According to HSE06 ΔSCF on r²SCAN+rVV10 geometries, a V atom (bonded to O and 3 Cl, and to O of the surface) of intact adsorbed VOCl3 on (101) face of alpha-cristobalite SiO₂ carrying 4.9 hydroxyls per square nanometre as single silanols (adsorbed at an areal density of 0.61/nm²) (remark: not checked against measurements; less sure, as electrons probably drifted into a level that the hole pulls down; less sure for a transition metal in a compound) has a V 2p3/2 BE relative to that of V coordinated to O and 3 Cl in VOCl₃ vapor of -0.74 eV.